{"formula": "orthorhombic Ti2CoNi", "sg": "Amm2, #38", "xc": "DFT (PBEsol)", "remark": "doubtful: the cell and its end members may not have kept one structure", "formation energy referenced to the Cmcm phases of TiCo and TiNi [meV/atom]": 11.89}